Computed values

1. ordered In0.5Al0.5P (P-4m2), Ni interstitial defect, best-case growth conditions for incorporation, μ_Ni = -0.47 eV with the elemental standard state as zero: r²SCAN with HSE06 band edges (remark: a lower state may be missing; not checked against measurements) formation energy with Fermi level at valence band top (charge +2) 0.73 eV, formation energy with Fermi level at valence band top (charge +1) 0.85 eV, formation energy with Fermi level at valence band top (charge 0) 1.55 eV, formation energy with Fermi level in mid gap 1.55 eV